Simulation summary

compound & case & functional & remark & thermochemical threshold E$_{th}$(0 K) [eV] \\
\hline
the gas-phase dissociative electron attachment e⁻ + CHF2OCH3 → CH3OCF2⁻ (rearranged) + H & parent molecule: difluoromethyl methyl ether & r2SCAN-D4//ωB97X-D3(BJ) & not checked against measurements & 0.34 \\